α-quartz SiO2 (P3221), vacancy of Si, charge 0 by DFT-r2SCAN -> Bader charge on a single O atom at 1.2 Å from the defect centre -1.59 e, Bader charge on a single O atom at 1.7 Å from the defect centre -0.04 e, Bader charge on a single O atom at 1.8 Å from the defect centre -0.78 e, Bader charge on a single O atom at 1.9 Å from the defect centre -0.81 e, q_Bader(Si) averaged over 2 atoms 2.4 Å from the defect center 3.22 e, Bader charge on a single O atom at 3.1 Å from the defect centre -1.61 e